{"compound": "ordered Hf₀.₅Zr₀.₅O₂", "space_group": "P4̄m2", "system": "+3.6% uniaxial deformation along [001]", "method": "DFT (LDA)", "calculated band gap [eV]": 4.28}
{"compound": "GeSi₁₁", "space_group": "Cm", "method": "PBE0@PBE", "calculated band gap [eV]": 1.74}
{"compound": "B-tantalum pentoxide", "method": "DFT-PBE", "calculated band gap [eV]": 3.21, "observed": "Ta2O5 (phase not stated): band gap = 4.0 eV"}
{"compound": "cadmium bromide (CdBr₂)", "system": "ultrathin sheet, isotropic in-plane strain of +0.75%", "method": "DFT-HSE06", "calculated band gap [eV]": 4.19}